Simulation summary

ZrSSe, nanosheet | HSEsol (remark: doubtful) | IP 6.35 eV
HfSe2, nanosheet, two stacked monolayers, same orientation, selenium above deeper-lying selenium | PBE | IP 5.47 eV
ordered In0.5Ga0.5O, nanosheet | HSE03 (remark: doubtful) | IP 7.91 eV
CoBr2, nanosheet | LDA+U | IP 6.65 eV
MnBi2Te4, sheet, two layers, turned 180°, Te over Te | vdW-DF-cx | IP 4.57 eV
WTe2, nanosheet, two monolayers stacked with a 180° twist, tellurium over hollow sites | r²SCAN+rVV10 | IP 4.89 eV
InTe, nanosheet, bilayer, one layer rotated by 180°, Te directly above In | r2SCAN | IP 5.28 eV
PtS2, sheet, two layers, turned 180°, S over S | rev-vdW-DF2 | IP 6.19 eV
InGaS2, sheet, two layers, parallel, S over S | PBE+D3(BJ) (remark: doubtful) | IP 6.42 eV
TlLuPI, nanosheet, bilayer, one layer rotated by 180°, Tl directly above Lu | r2SCAN (remark: doubtful) | IP 5.56 eV
MoTe2, nanosheet, bilayer, one layer rotated by 180°, Te directly above Mo | PBE | IP 4.83 eV
BiSbSTe2, nanosheet, bilayer, parallel stacking, Te over S | r²SCAN+rVV10 (remark: doubtful) | IP 6.21 eV
GaS, nanosheet, two monolayers stacked with a 180° twist, sulfur over hollow sites | PBE+D3 | IP 5.86 eV
BiSbSeTe2, nanosheet | PBE+D3(BJ) (remark: doubtful) | IP 5.07 eV
MoSeTe, nanosheet, two stacked monolayers, same orientation, selenium over hollow sites | HSE06 (remark: doubtful) | IP 4.43 eV
MoSSe, nanosheet, bilayer, parallel stacking, S over Mo | PBE+D3(BJ) (remark: doubtful) | IP 4.47 eV
SnS2, nanosheet, two stacked monolayers, same orientation, sulfur above deeper-lying sulfur | LDA | IP 6.83 eV
PtSeTe, nanosheet, bilayer, one layer rotated by 180°, Te directly above Se | PBE (remark: doubtful) | IP 5.60 eV
GeSb2Te4, nanosheet | r2SCAN (remark: doubtful) | IP 4.68 eV
WSe2, nanosheet, two monolayers stacked with a 180° twist, selenium over hollow sites | rev-vdW-DF2 | IP 5.28 eV
GeSb2S4, nanosheet | MS2 (remark: doubtful) | IP 5.14 eV
WSSe, nanosheet, two monolayers stacked with a 180° twist, sulfur over hollow sites | LDA (remark: doubtful) | IP 4.69 eV
CdCl2, nanosheet, double layer, interlayer rotation 180°, Cl–Cl eclipsed across the interface | PBE+D3(BJ) | IP 7.98 eV
ScSbSeTe2, nanosheet, bilayer, one layer rotated by 180°, Te directly above Sc | vdW-DF2 (remark: doubtful: the smearing may have much effect on the result) | IP 5.86 eV
BiSbTe3, nanosheet, bilayer, one layer rotated by 180°, Te directly above Sb | PBE+D3(BJ) | IP 4.81 eV
SiSSe, nanosheet | HSE06@PBE (remark: doubtful) | IP 6.33 eV
ZrS2, sheet, two layers, parallel, S over S | rSCAN | IP 6.75 eV
GaSe, sheet, two layers, turned 180°, Se over a hollow | LAK | IP 5.73 eV
Bi2SeTe2, nanosheet | HSE06 | IP 5.75 eV
MoS2, nanosheet, bilayer, one layer rotated by 180°, S directly above Mo | LAK | IP 5.65 eV
Bi2Se3, nanosheet, bilayer, one layer rotated by 180°, Se directly above Bi | PBE+D4 | IP 5.65 eV
Ge2SbScSe5, sheet | LDA (remark: doubtful) | IP 4.98 eV